Calculated properties

rev-vdW-DF2 run on Al(N(CH3)2)(CH3)2 adsorbed on Mo(111) (remark: this method missed its lab check on binding energies) finished: harmonic free energy of adsorption at 10 Pa (200 °C) = -2.06 eV, harmonic free energy of adsorption at 10 Pa (300 °C) = -1.75 eV, harmonic free energy of adsorption at 10 Pa (400 °C) = -1.44 eV